Simulation summary

Crystal; Symmetry; System; Theory; Remark; Result
amorphous InGaZnO4 with 6.9 OH per nm²; -; "Cl atom (in Cl3Ti; bonded to Ti; one of 2 alike) of the adsorbed product of the step O-H* + TiCl4 → O-TiCl3* + HCl, coverage 0.86 per nm²"; r2SCAN+rVV10; "one small patch, and a learned potential made the glass; the surface is metastable, as it has a lower form; the product may have lower forms"; "internuclear distance of the chlorine-titanium bond 2.23 Å; height relative to the topmost heavy atom of the surface before adsorption 2.4 Å"
O-substituted β-Si₃N₄(101̄0) (initially bare, 2 N → 3 O per site, 4.5 sites/nm²); -; lateral cell area of 1.32 nm²; rev-vdW-DF2//r2SCAN+rVV10; "a rebuilt layer, which a real surface needn't reach; the slab may be too thin"; change in vacuum level on surface modification, aligned to the potential in the slab interior -0.77 eV
second intermediate in the aqueous cleavage of the Si-N bond of Si(NHSiH3)3-NH2 (a cluster model of silicon nitride) by OH⁻ with N(CH3)4⁺; -; "3 further explicit waters, etchant at 1 mol/L, its parts already together, associative path; at this point: adduct"; B3LYP-D4/C-PCM; -; "Si–N distance to the leaving group 2.178 Å; new Si–O bond length 1.659 Å; angle between the newly formed bond and the leaving-group bond 86 degrees"
first transition state in the aqueous cleavage of the Ge-O bond of Ge(OH)3-OGe(OH)3 (a cluster model of GeO2) by HO2⁻ (keeping its O-O bond); -; "3 further explicit waters, etchant at 1 mol/L, associative path; at this point: Ge-O forms and H transfer"; B3LYP-D4/C-PCM; -; "Ge–O distance to the leaving group 1.786 Å; imag. freq. (abs. value) 765 1/cm; d(Ge–O) of the forming bond 2.314 Å; ∠(forming bond, bond to LG) 81 degrees"
Hf1 O4 Si1; I4₁/amd; oxygen–silicon divacancy (V_O–V_Si), charge -1, spin 1/2, about C1 symmetry, nucleus: O with 1 Si at 1.62 Å and 2 Hf at 2.25 to 2.27 Å, 2.22 Å from the atom with the most spin; r2SCAN on HSE06 geometries; this charge is never the stable one; "¹⁷O quadrupolar coupling constant C_Q -3.89 MHz; local spin population from Voronoi analysis 0.089 electrons"
intermediate in the aqueous cleavage of the Si-Si bond of SiH(OH)2-SiH3 (a cluster model of silicon) by F⁻; -; "3 further explicit waters, etchant at 1 mol/L, associative path; at this point: adduct"; ωB97M-V/SMD//B3LYP-D4; -; "Wiberg index of the scissile Si–Si bond to the leaving group 0.89; charge of the central Si in Knizia's intrinsic atomic orbital scheme 1.29 e; IAO charge on the leaving Si 0.26 e; Si-F WBO (newly formed bond) 0.42"
reconstructed clean β-Ga₂O₃(010) surface after adsorption of 7.3 H/nm²; -; reaction 1/2 H2(g) → H(surface), lateral cell area of 1.37 nm²; HSE06//r2SCAN+rVV10; "not checked against measurements; a rebuilt layer, which a real surface needn't reach"; "mean energy change of the reaction on going from zero to this coverage -0.58 eV; average reaction energy from 2.9 per nm² to this coverage -0.54 eV"
bare W(110); -; "Si atom (in Cl2HSi; bonded to H and 2 Cl, and to 4 W of the surface) of reacted SiHCl3 (split into Cl2HSi (on W) and Cl (on W)), coverage 0.88 per nm²"; RPBE ΔSCF on r2SCAN+rVV10 geometries; "its lab check passed, but had no case like this; other products may be lower"; E_B(Si 2p3/2) (E_F = 0, calibrated to one experimental line) 100.56 eV